Calculated properties

the gas-phase protolysis WH3Br2 + H2 → WH4Br + HBr by ωB97X-D3(BJ) → ΔS of reaction at 1 bar and 298 K 30.0 J/(mol K), ZPE correction to ΔH_rxn 3.8 kJ mol⁻¹
the gas-phase abstraction Pt(CH3)2(CO)2 + O → Pt(CH2)(CH3)(CO)2 + OH by ωB97X-D3(BJ) → ΔS of reaction at 1 bar and 298 K 21.8 J/(mol K), ZPE correction to ΔH_rxn -12.2 kJ mol⁻¹
the gas-phase protolysis Cu(dmap)2 + CH3OH → Cu(CH3O)(dmap) + Hdmap, Hdmap: 1-dimethylamino-2-propanol, dmap: 1-dimethylamino-2-propoxide by ωB97X-D3(BJ) → ΔS of reaction at 1 bar and 298 K 53.6 J/(mol K), ZPE correction to ΔH_rxn -1.7 kJ mol⁻¹
the gas-phase reaction Y(NMe2)3 + NH3 → Y(NH2)(NMe2)2 + HNMe2 by PBE0-D3(BJ) (remark: not checked against measurements) → reaction entropy ΔS_r (298 K, 1 bar) 29 J/(mol K)
Ta(CH3)3Cl2 + N2H4 → Ta(NH2NH)(CH3)3Cl + HCl (gas-phase protonolysis) by ωB97X-D3(BJ) → ΔS of reaction at 1 bar and 298 K -32.2 J/(mol K), ZPE correction to ΔH_rxn -7.5 kJ mol⁻¹
gas-phase abstraction Cu(iPr-amd) + Cl → Cu(CH3CH(CH3)NC(CH2)NCH(CH3)CH3) + HCl, iPr-amd: N,N'-diisopropylacetamidinate by ωB97X-D3(BJ) → ΔS of reaction at 1 bar and 298 K 22.1 J/(mol K), ZPE correction to ΔH_rxn -18.4 kJ mol⁻¹
the gas-phase silylation SnCl2 + SiH2Cl2 → Sn(SiHCl2)Cl + HCl by ωB97X-D3(BJ) → ΔS of reaction at 1 bar and 298 K -8.0 J/(mol K), ZPE correction to ΔH_rxn -6.0 kJ mol⁻¹
the gas-phase protolysis AlF3 + CH3SH → Al(CH3S)F2 + HF by ωB97X-D3(BJ) → ΔS of reaction at 1 bar and 298 K -3.0 J/(mol K), ZPE correction to ΔH_rxn 0.1 kJ mol⁻¹
gas-phase protolysis SiH(N(CH3)2)3 + PH3 → CH3N(CH3)SiH(PH2)N(CH3)CH3 + HN(CH3)2 by ωB97X-D3(BJ) → ΔS of reaction at 1 bar and 298 K 33.6 J/(mol K), ZPE correction to ΔH_rxn 9.8 kJ mol⁻¹
gas-phase ligand exchange IrCp(CO)2 + Al(CH3)3 → Ir(CH3)(CO)2 + Al(CH3)2Cp by ωB97X-D3(BJ) → ΔS of reaction at 1 bar and 298 K 19.4 J/(mol K)
gas-phase oxidative addition IrCp + CH3OH → IrH(CH3O)Cp by ωB97X-D3(BJ) → ΔS of reaction at 1 bar and 298 K -191.7 J/(mol K), ZPE correction to ΔH_rxn 3.1 kJ mol⁻¹
gas-phase protonolysis Al(CH3CH(CH3)O)(CH3)(NH2) + NH3 → Al(CH3CH(CH3)O)(NH2)2 + CH4 by ωB97X-D3(BJ) → ΔS of reaction at 1 bar and 298 K -11.3 J/(mol K), ZPE correction to ΔH_rxn 0.3 kJ mol⁻¹
TiCl2F2 + HF → TiClF3 + HCl (gas-phase protonolysis) by ωB97X-D3(BJ) → ΔS of reaction at 1 bar and 298 K -1.6 J/(mol K), ZPE correction to ΔH_rxn -4.1 kJ mol⁻¹
gas-phase reaction between GeCl4 and SiHCl yielding the insertion product GeCl3SiHCl2 by ωB97X-D3(BJ) → ΔS of reaction at 1 bar and 298 K -151.3 J/(mol K), ZPE correction to ΔH_rxn 10.6 kJ mol⁻¹
silyl-transfer reaction MoI4 + Si2H6 → Mo(SiH3)I3 + SiH3I in the gas phase by ωB97X-D3(BJ) → ΔS of reaction at 1 bar and 298 K 16.4 J/(mol K), ZPE correction to ΔH_rxn 2.3 kJ mol⁻¹